Calculated properties

At the HSE06+BSE level, Ba3 Hf2 O7 (I4/mmm) shows a binding energy E_bind of the lowest momentum-direct exciton of 0.487 eV and a n_BSE(589 nm) of 2.052. At the HSE06+BSE level, M'-yttrium orthotantalate (P2/c) (applied [010]–[100] shear of +4.5%) shows a binding energy E_bind of the lowest momentum-direct exciton of 1.069 eV, an E_opt (first bright exciton) of 5.500 eV and a n_BSE(589 nm) of 2.183. At the HSE06+BSE level, delafossite CuAlO2 (R-3m) shows a binding energy E_bind of the lowest momentum-direct exciton of 0.650 eV, an E_opt (first bright exciton) of 3.607 eV and a n_BSE(589 nm) of 2.458. At the G0W0+BSE level, F6 Sr1 Zn2 (P-31m) shows a binding energy E_bind of the lowest momentum-direct exciton of 1.862 eV, an E_opt (first bright exciton) of 7.444 eV and a n_BSE(589 nm) of 1.476. According to HSE06+BSE, K2 O6 Sn1 Te1 (R3) has a binding energy E_bind of the lowest momentum-direct exciton of 1.035 eV and a n_BSE(589 nm) of 1.893. According to HSE06+BSE, CdCl2 (P-3m1) has a binding energy E_bind of the lowest momentum-direct exciton of 0.528 eV and a n_BSE(589 nm) of 2.034. When CdCl2 (R-3m) is measured, the exciton binding energy is 0.5 eV and the refractive index is 1.85 (at 589 nm, middle principal value). At the HSE06+BSE level, Ag1 Br6 Li1 Pb2 (R3) shows a binding energy E_bind of the lowest momentum-direct exciton of 0.641 eV, an E_opt (first bright exciton) of 3.358 eV and a n_BSE(589 nm) of 2.421. According to HSE06+BSE, O8 Sc3 Y1 (Cm) has a binding energy E_bind of the lowest momentum-direct exciton of 0.983 eV, an E_opt (first bright exciton) of 4.478 eV and a n_BSE(589 nm) of 2.134.